According to DFT-PBEsol, Na₃SeO₄H (P-43m) has a Poisson's ratio (Voigt–Reuss–Hill average) of 0.319, a polycrystalline longitudinal sound velocity of 4.590 km s⁻¹, a shear sound speed (polycrystalline) of 2.368 km s⁻¹ and an elastic Debye temperature θ_D of 325.1 K.
According to DFT-PBEsol, Ag3AsSe4 (P-43m) has a Poisson's ratio (Voigt–Reuss–Hill average) of 0.415, a polycrystalline longitudinal sound velocity of 3.502 km s⁻¹, a shear sound speed (polycrystalline) of 1.337 km s⁻¹ and an elastic Debye temperature θ_D of 153.8 K.
At the optB88-vdW level, TiMnRhSi (F-43m) shows a Poisson's ratio (Voigt–Reuss–Hill average) of 0.291, a polycrystalline longitudinal sound velocity of 6.923 km s⁻¹, a shear sound speed (polycrystalline) of 3.757 km s⁻¹ and an elastic Debye temperature θ_D of 533.6 K.
At the DFT-PBEsol level, La₆Al₂O (Fm-3m) shows a Poisson's ratio (Voigt–Reuss–Hill average) of 0.233, a polycrystalline longitudinal sound velocity of 3.560 km s⁻¹, a shear sound speed (polycrystalline) of 2.102 km s⁻¹ and an elastic Debye temperature θ_D of 230.8 K.
At the DFT-r2SCAN level, PbF₂ (Fm-3m) shows a Poisson's ratio (Voigt–Reuss–Hill average) of 0.356, a polycrystalline longitudinal sound velocity of 3.769 km s⁻¹, a shear sound speed (polycrystalline) of 1.780 km s⁻¹ and an elastic Debye temperature θ_D of 230.7 K. When it is measured, the Poisson's ratio is 0.33 (β), the longitudinal speed of sound is 3.407 km/s (fluorite, 298 K, Hill average of single-crystal elastic constants, resonance), the transverse speed of sound is 1.7 km/s (fluorite, 298 K, Hill average of single-crystal elastic constants, resonance) and the Debye temperature is 218 K (β).
At the PET-OMat-S (machine-learned potential) level, Sc₄Si₃ (I-43d) shows a Poisson's ratio (Voigt–Reuss–Hill average) of 0.261, a polycrystalline longitudinal sound velocity of 6.802 km s⁻¹, a shear sound speed (polycrystalline) of 3.870 km s⁻¹ and an elastic Debye temperature θ_D of 475.1 K.
At the DFT-PBEsol level, Mo₆PtRh (Pm-3) shows a Poisson's ratio (Voigt–Reuss–Hill average) of 0.343, a polycrystalline longitudinal sound velocity of 5.927 km s⁻¹, a shear sound speed (polycrystalline) of 2.897 km s⁻¹ and an elastic Debye temperature θ_D of 392.1 K.
According to DFT-PBEsol, CaZnBr₂ (R-3m) (remark: doubtful: two programs disagree under PBEsol) has a Poisson's ratio (Voigt–Reuss–Hill average) of 0.262.
According to DFT-r2SCAN, zinc-blende MgSe has a Poisson's ratio (Voigt–Reuss–Hill average) of 0.341, a polycrystalline longitudinal sound velocity of 4.765 km s⁻¹, a shear sound speed (polycrystalline) of 2.341 km s⁻¹ and an elastic Debye temperature θ_D of 263.6 K.
According to PET-OMAD-S (machine-learned potential), Y3AlN (Pm-3m) has a Poisson's ratio (Voigt–Reuss–Hill average) of 0.192, a polycrystalline longitudinal sound velocity of 6.100 km s⁻¹, a shear sound speed (polycrystalline) of 3.767 km s⁻¹ and an elastic Debye temperature θ_D of 447.3 K.
According to DFT-PBEsol, V₂Rh (Fd-3m) has a Poisson's ratio (Voigt–Reuss–Hill average) of 0.319, a polycrystalline longitudinal sound velocity of 6.315 km s⁻¹, a shear sound speed (polycrystalline) of 3.253 km s⁻¹ and an elastic Debye temperature θ_D of 462.1 K.
According to DFT-PBEsol, Zr₃Ga (Pm-3n) has a Poisson's ratio (Voigt–Reuss–Hill average) of 0.281, a polycrystalline longitudinal sound velocity of 5.105 km s⁻¹, a shear sound speed (polycrystalline) of 2.818 km s⁻¹ and an elastic Debye temperature θ_D of 344.0 K.
At the DFT-PBEsol level, W₂IrPt (P4/mmm) shows a Poisson's ratio (Voigt–Reuss–Hill average) of 0.261, a polycrystalline longitudinal sound velocity of 5.384 km s⁻¹, a shear sound speed (polycrystalline) of 3.063 km s⁻¹ and an elastic Debye temperature θ_D of 412.3 K.
According to DFT-PBEsol, In₃BN₄ (P-43m) has a Poisson's ratio (Voigt–Reuss–Hill average) of 0.300, a polycrystalline longitudinal sound velocity of 6.369 km s⁻¹, a shear sound speed (polycrystalline) of 3.404 km s⁻¹ and an elastic Debye temperature θ_D of 489.2 K.
According to DFT-PBEsol, Zn₂SbTe (Amm2) has a Poisson's ratio (Voigt–Reuss–Hill average) of 0.250, a polycrystalline longitudinal sound velocity of 3.524 km s⁻¹, a shear sound speed (polycrystalline) of 2.034 km s⁻¹ and an elastic Debye temperature θ_D of 239.0 K.
According to DFT-PBEsol, Gd₃C (Immm) has a Poisson's ratio (Voigt–Reuss–Hill average) of 0.257, a polycrystalline longitudinal sound velocity of 3.322 km s⁻¹, a shear sound speed (polycrystalline) of 1.900 km s⁻¹ and an elastic Debye temperature θ_D of 214.6 K.